Computed values

| crystal | system | theory | remark | result |
|---|---|---|---|---|
| gaseous InCl3(thf)⁺ | doublet, cation of: trichloro(tetrahydrofuran)indium | ωB97X-D3(BJ) | - | Hirshfeld partial charge on indium 0.70 e; least positive chlorine partial atomic charge (Hirshfeld) -0.14 e; highest net charge on an individual chlorine atom from Hirshfeld population analysis 0.02 e; Hirshfeld charge on the tetrahydrofuran ligand 0.40 e; Hirshfeld spin population on the In atom 0.01; minimum Hirshfeld spin population on any Cl atom 0.00 |
| bare RuO2(110) | - | r²SCAN+rVV10 | the slab's magnetism is unchecked; the slab's magnetism is probably much exaggerated | vacuum work function 5.68 eV |
| Ta(110)-supported Cu3 cluster | putative global minimum, unreacted with the surface | r²SCAN+rVV10 | this method missed its lab check | island binding energy per atom with respect to well-separated adatoms (> 0 if bound) 0.09 eV; energy cost of splitting off one atom as an isolated adatom 0.16 eV; energy per atom relative to the bulk metal -0.04 eV; per-atom atomization energy of the supported cluster, to free atoms and the bare surface 4.18 eV |
| aqueous-phase reaction [Zr(OH)2(H2O)6]²⁺ + C3H4O4 → [Zr(C3H3O4)(OH)(H2O)5]²⁺ + 2 H2O | ligand, in any protonation state: malonate | PBE0-D3(BJ)/SMD//B3LYP-D4 with no outer waters | not checked against measurements, and ωB97M-V/SMD's mean absolute error on binding constants is 8.1 log units | log10 equilibrium constant (25 °C) 4.8 |